Computed values

Task: estimate the RPBE//r²SCAN+rVV10 result for the reaction H2O(g) → O(surface) + H2(g) on O-adsorbed InP(110) (θ = 2.0 O/nm², initially adsorbate-free surface) (1.47 nm² slab cell) (remark: r2SCAN+rVV10 missed its lab check on metals; a rebuilt layer, which a real surface needn't reach).
Answer: cumulative average reaction energy up to this coverage, starting from zero -0.11 eV

Task: estimate the rev-vdW-DF2//r²SCAN+rVV10 result for the reaction 1/2 F2(g) → F(surface) on F-adsorbed ZrN(100) (θ = 9.5 F/nm², initially adsorbate-free surface) (0.84 nm² slab cell) (remark: not checked against measurements; a rebuilt layer, which a real surface needn't reach).
Answer: cumulative average reaction energy up to this coverage, starting from zero -4.60 eV and coverage-averaged reaction energy, 7.2 nm⁻² → this coverage -4.43 eV

Task: estimate the RPBE//r²SCAN+rVV10 result for the reaction O(g) → O(surface) on O-adsorbed GaAs(110) (θ = 13.3 O/nm², initially adsorbate-free surface) (1.35 nm² slab cell) (remark: r2SCAN+rVV10 missed its lab check on metals; a rebuilt layer, which a real surface needn't reach).
Answer: cumulative average reaction energy up to this coverage, starting from zero -4.97 eV

Q: What does r²SCAN+rVV10 give for the reaction HBr(g) → Br(surface) + 1/2 H2(g) on clean Ir(100) surface after uptake of 13.6 Br atoms/nm² (1.18 nm² slab cell) (remark: this method missed its lab check; a rebuilt layer, which a real surface needn't reach)?
A: The cumulative average reaction energy up to this coverage, starting from zero is -0.83 eV.

Q: What does RPBE//r²SCAN+rVV10 give for the reaction 1/2 Cl2(g) → Cl(surface) on restructured bare (0001) surface of β-Si₃N₄ following adsorption of 5.3 chlorine atoms per square nanometer (1.50 nm² slab cell) (remark: not checked against measurements; a rebuilt layer, which a real surface needn't reach; its edge-sharing tetrahedra may be unusually reactive)?
A: The cumulative average reaction energy up to this coverage, starting from zero is -1.81 eV and the coverage-averaged reaction energy, 4.0 nm⁻² → this coverage is -1.46 eV.

Task: estimate the r²SCAN+rVV10 result for the reaction 1/2 S2(g) → S(surface) on initially bare Au(100), after adsorbing 5.9 S per nm² (1.34 nm² cell) (remark: this method missed its lab check; a rebuilt layer, which a real surface needn't reach).
Answer: cumulative average reaction energy up to this coverage, starting from zero -1.27 eV and coverage-averaged reaction energy, 3.0 nm⁻² → this coverage -1.01 eV

Q: What does r²SCAN+rVV10 give for the reaction N(surface) + 3 HF(g) → 3 F(surface) + NH3(g) on GaN(101̄0):F,H (one F per top Ga, one H per top N) with 3.0 N nm⁻² each swapped for 3 F (0.99 nm² slab cell) (remark: not checked against measurements; a rebuilt layer, which a real surface needn't reach)?
A: The cumulative average reaction energy up to this coverage, starting from zero is -1.77 eV and the coverage-averaged reaction energy, 2.0 nm⁻² → this coverage is -2.13 eV.

Q: What does rev-vdW-DF2//r²SCAN+rVV10 give for the reaction HBr(g) → Br(surface) + 1/2 H2(g) on clean Pd(111) surface after uptake of 3.8 Br atoms/nm² (0.79 nm² slab cell) (remark: r2SCAN+rVV10 missed its lab check; its electronic state is in doubt; r2SCAN+rVV10's magnetism here may be an artefact)?
A: The cumulative average reaction energy up to this coverage, starting from zero is -1.40 eV.

Q: What does RPBE//r²SCAN+rVV10 give for the reaction HF(g) → HF(surface, split or whole) on initially bare (110)-oriented rutile SnO₂ after a surface uptake of 7.0 × 10¹⁴ HF/cm² (1.29 nm² slab cell) (remark: not checked against measurements; sensitive to the slab's thickness)?
A: The cumulative average reaction energy up to this coverage, starting from zero is -0.98 eV and the coverage-averaged reaction energy, 4.7 nm⁻² → this coverage is -0.31 eV.

Q: What does rev-vdW-DF2//r²SCAN+rVV10 give for the reaction 1/2 F2(g) → F(surface) on clean Nb(110) surface after uptake of 13.0 F atoms/nm² (0.92 nm² slab cell) (remark: r2SCAN+rVV10 missed its lab check)?
A: The cumulative average reaction energy up to this coverage, starting from zero is -4.75 eV and the coverage-averaged reaction energy, 9.8 nm⁻² → this coverage is -4.74 eV.

Q: What does RPBE//r²SCAN+rVV10 give for the reaction H2O(g) → O(surface) + H2(g) on Ge(111) surface with each top-layer Ge bonded to one Cl, after 1.6 O/nm² are adsorbed (1.25 nm² slab cell) (remark: r2SCAN+rVV10 missed its lab check on metals; a rebuilt layer, which a real surface needn't reach)?
A: The cumulative average reaction energy up to this coverage, starting from zero is 1.07 eV.

Task: estimate the rev-vdW-DF2//r²SCAN+rVV10 result for the reaction S(g) → S(surface) on clean W(110) surface after uptake of 14.2 S atoms/nm² (0.85 nm² slab cell) (remark: r2SCAN+rVV10 missed its lab check; a rebuilt layer, which a real surface needn't reach).
Answer: cumulative average reaction energy up to this coverage, starting from zero -5.00 eV

Q: What does r²SCAN+rVV10 give for the reaction O(surface) + 2 HCl(g) → 2 Cl(surface) + H2O(g) on initially clean anatase TiO₂(001) after substitution of 3.1 O atoms per nm², each by 2 Cl (1.28 nm² slab cell) (remark: not checked against measurements; a rebuilt layer, which a real surface needn't reach; the starting surface has a lower form)?
A: The coverage-averaged reaction energy, 1.6 nm⁻² → this coverage is -0.96 eV.

Task: estimate the r²SCAN+rVV10 result for the reaction OH(surface) + HCl(g) → Cl(surface) + H2O(g) on SrO-terminated, hydroxylated and reconstructed tetragonal SrTiO₃(001) surface with two-Sr-bridging OH and lattice OH, after exchanging 0.8 OH per nm² for Cl (1.21 nm² slab cell) (remark: not checked against measurements).
Answer: cumulative average reaction energy up to this coverage, starting from zero -1.13 eV

Q: What does r²SCAN+rVV10 give for the reaction OH(surface) + HCl(g) → Cl(surface) + H2O(g) on Si(111):OH (1 ML OH on the top Si atoms) after substitution of 5.2 OH nm⁻² by Cl (1.15 nm² slab cell) (remark: this method missed its lab check on metals)?
A: The cumulative average reaction energy up to this coverage, starting from zero is -0.16 eV and the coverage-averaged reaction energy, 2.6 nm⁻² → this coverage is -0.13 eV.

Task: estimate the HSE06//r²SCAN+rVV10 result for the reaction H(g) → H(surface) on initially unpassivated 4H-SiC(112̄0) with 7.5 nm⁻² adsorbed H (1.07 nm² slab cell) (remark: r2SCAN+rVV10 missed its lab check on metals).
Answer: cumulative average reaction energy up to this coverage, starting from zero -3.56 eV

Task: estimate the rev-vdW-DF2//r²SCAN+rVV10 result for the reaction H2O(g) → O(surface) + H2(g) on asymmetric-dimer Si₀.₅Ge₀.₅(100)-p(2×2) dosed from the pristine state to 1.6 adsorbed O per nm² (1.23 nm² slab cell) (remark: r2SCAN+rVV10 missed its lab check on metals; a rebuilt layer, which a real surface needn't reach; one random arrangement of the alloy).
Answer: cumulative average reaction energy up to this coverage, starting from zero -1.27 eV

Q: What does r²SCAN+rVV10 give for the reaction H2O(g) → O(surface) + H2(g) on clean Ag(100) surface after uptake of 0.8 O atoms/nm² (1.33 nm² slab cell) (remark: this method missed its lab check)?
A: The cumulative average reaction energy up to this coverage, starting from zero is 1.47 eV.

Q: What does RPBE//r²SCAN+rVV10 give for the reaction I(g) → I(surface) on clean Rh(111) surface after uptake of 1.3 I atoms/nm² (0.75 nm² slab cell) (remark: r2SCAN+rVV10 missed its lab check; its electronic state is in doubt; r2SCAN+rVV10's magnetism here may be an artefact)?
A: The cumulative average reaction energy up to this coverage, starting from zero is -2.61 eV.

Q: What does r²SCAN+rVV10 give for the reaction HF(g) → F(surface) + 1/2 H2(g) on Ru(0001) precovered with 1/4 ML O in hcp hollow sites (2×2) after adsorption of 15.9 F atoms per nm² (1.01 nm² slab cell) (remark: this method missed its lab check; a rebuilt layer, which a real surface needn't reach)?
A: The cumulative average reaction energy up to this coverage, starting from zero is 0.16 eV.

Q: What does r²SCAN+rVV10 give for the reaction O(surface) + 2 HF(g) → 2 F(surface) + H2O(g) on bare hexagonal La₂O₃(0001) after exchange of 1.7 O/nm², each for 2 F (1.20 nm² slab cell) (remark: not checked against measurements)?
A: The cumulative average reaction energy up to this coverage, starting from zero is -2.67 eV and the coverage-averaged reaction energy, 0.8 nm⁻² → this coverage is -2.88 eV.

Task: estimate the rev-vdW-DF2//r²SCAN+rVV10 result for the reaction O(surface) + 2 HF(g) → 2 F(surface) + H2O(g) on (0001) face of α-quartz (SiO₂), originally adsorbate-free and capped by Si-O-Si bridges, with 2.8 × 10¹⁴ O atoms/cm² each replaced by 2 F (1.44 nm² slab cell) (remark: not checked against measurements).
Answer: cumulative average reaction energy up to this coverage, starting from zero -1.57 eV and coverage-averaged reaction energy, 1.4 nm⁻² → this coverage -1.44 eV

Task: estimate the RPBE//r²SCAN+rVV10 result for the reaction OH(surface) + 1/2 Br2(g) → Br(surface) + 1/2 O2(g) + 1/2 H2(g) on partially Br-exchanged AlN(101̄0) (4.3 OH per nm² replaced by Br), originally with one OH on each top Al and one H on each top N (0.93 nm² slab cell) (remark: not checked against measurements; the starting surface has a lower form).
Answer: cumulative average reaction energy up to this coverage, starting from zero 2.00 eV

Task: estimate the r²SCAN+rVV10 result for the reaction H(surface) + HF(g) → F(surface) + H2(g) on diamond(111), with one H on each top C atom, after replacing 18.3 H per nm² by F (0.88 nm² slab cell) (remark: this method missed its lab check on metals).
Answer: cumulative average reaction energy up to this coverage, starting from zero 1.10 eV and coverage-averaged reaction energy, 13.7 nm⁻² → this coverage 1.56 eV